Computed values

Calculations on an O atom (neighbours Zn at 1.89 Å (which has 4 O), In at 2.13 Å (6 O), In at 2.19 Å (6 O), In at 2.23 Å (5 O)) in non-crystalline In-Zn oxide of metal composition In:Zn = 5:1 (defect-free, quenched sample 5, 1 eV broadening, energy scale calibrated to ZnO's measured peak) with LAK with a full core hole on r²SCAN geometries (remark: not checked against measurements; a learned potential made the glass) yield an O K-edge absorption cross section at the 1st of 2 peaks of 1.14 Mb and an oxygen K-edge photoabsorption cross section at peak 2 of 2 of 0.82 Mb.